Computed values

| Crystal | Method | Remark | Result |
|---|---|---|---|
| single Cu adatom on Ru(0001) with 0.25 ML Ir substituted into the top layer | transition-state theory on r2SCAN+rVV10 | not checked against measurements; the added element's arrangement is assumed; only a scale, as the barrier is under 3 kT | rate per path of hopping in the easiest direction (400 °C) 1.2e+11 s⁻¹ |
| isolated Mo adatom on Cu(111) under 3% biaxial tensile strain | transition-state theory on PBEsol with r2SCAN+rVV10's prefactor | not checked against measurements; only a scale, as the barrier is under 3 kT | rate per path of hopping in the easiest direction (25 °C) 6.4e+11 s⁻¹; rate per path of hopping in the easiest direction (100 °C) 7.4e+11 s⁻¹; rate per path of hopping in the easiest direction (250 °C) 8.6e+11 s⁻¹; rate per path of hopping in the easiest direction (400 °C) 9.4e+11 s⁻¹ |